Simulation summary

According to DFT-r2SCAN, an O atom (of a hydroxyl; neighbours Zn at 2.20 Å (which has 4 O), In at 2.21 Å (5 O), In at 2.26 Å (5 O); H at 0.975 Å; 0.97 Å from the defect) at interstitial H (charge +1; as a hydroxyl; nearest metals Zn at 2.6 Å, In at 2.6 Å, In at 2.7 Å, Zn at 2.9 Å and Zn at 3.1 Å) in amorphous InGaZnO4 of low density (5.24 g/cm³) (remark: not checked against measurements; a learned potential made the glass; without the cell's charged background, about 0.2 eV higher per unit of positive charge; with the core hole its sign may differ) has an initial-state O 1s binding energy relative to the average for oxygen in the defect-free film of 1.42 eV and an initial-state contribution to the O 1s binding energy shift, referenced to the same atom with no defect present of 1.88 eV.